DFT results

Calculations on Ru_Al substitution at the (112)[1-10] STGB in θ-CuAl2 (solute concentration per unit boundary area: 1.21 nm⁻²) with DFT (r2SCAN) (remark: not checked against measurements; may include another fault beside the boundary; a lower structure may exist; a lower, rearranged form isn't counted) yield a ΔE_seg, most stable site, referenced to the like site in bulk CuAl2 (negative for binding) of -1.05 eV.